Computed values

At the r²SCAN+rVV10 level, CsUSe₂ (space group R3̄m) shows an ε″ (interband, 3 eV) of 1.1 and an ε″ (interband, 5 eV) of 4.5.

At the DFT (r2SCAN) level, LaFe₆Ga₆ (space group Immm) shows a site-projected magnetic moment of La of -0.15 μ_B.